## Y5Ge3O (P63/mcm), Sc substituting for Y (8-fold site), 1 in 20
r2SCAN+SOC results
density of states N(E) averaged over approximately E$_F$ ± 0.4 eV: 0.389 states/eV per atom